Simulation summary

When Co5Al3 (#229) is calculated with r²SCAN, the density of states within about 0.4 eV of the Fermi level is 0.358 states/eV per atom, the spin polarisation near the Fermi level is 8.41 % and the largest spin moment on one atom is 2.196 μB.
We ran LDA on GePb3C3Sn (#8) and found that its volume is 19.1 Å³/atom.
We ran HSE12s on MgPd2Ga (#123) and found that its volume is 15.2 Å³/atom.
We ran LDA on CsZnSb (R3m) (remark: doubtful: it includes the strain energy of another functional's geometry) and found that its formation energy is -0.31 eV/atom.